DFT results

Calculations on Fe substituting for Co in CoCu6Al [Pmmm] (1 in 4) with hybrid DFT (HSE06) yield a density of states within about 0.4 eV of the Fermi energy of 0.264 states/eV per atom, a spin polarization near EF of -0.86 %, a total spin magnetic moment of the cell of 1.357 μ_B and a largest single-site spin moment (m_max) of 3.498 μ_B.